With DFT-r2SCAN, we obtain for rhombohedral CoNi2Si4 (#166) (at the lattice parameters of PtNi2Si4) a C33 of 268.5 GPa, a C44 of 87.66 GPa, a Poisson's ratio from the Hill-averaged bulk and shear moduli of 0.281, a longitudinal sound velocity v_l (polycrystalline) of 6.486 km/s, a speed of sound (shear waves, polycrystal) of 3.578 km/s and a Debye temperature from elastic constants of 497.7 K. With DFT-PBEsol, we obtain for rhombohedral Ba2NiAl (#160) (at the lattice parameters of Ba2IrAl) a mean nearest-neighbour distance of 2.911 Å and a mean Ni-site bond distance (CN = 3) of 2.507 Å. With DFT-r2SCAN, we obtain for Sn3SiC (Ima2) a formation enthalpy of 0.5 eV per atom. With DFT-HSE06, we obtain for URuB4 (Cmmm) (+3% uniaxial strain along [001], other dimensions held) an electronic density of states near the Fermi level (within about 0.4 eV) of 0.316 states/eV per atom. With DFT (LDA), we obtain for triclinic C8H7BrO2Ru (#2) an electron effective mass of 2.29 m₀. Calculations on trigonal YScCu2O4 (#164) with DFT-r2SCAN yield an atomic volume of 14 Å³ per atom. With mBEEF, we obtain for Hf2TaV3C4 (P-3m1) an atomic volume of 12 Å³ per atom. Calculations on tetragonal Sr2OSe (#129) with DFT-PBEsol yield a formation enthalpy of -2.4 eV per atom.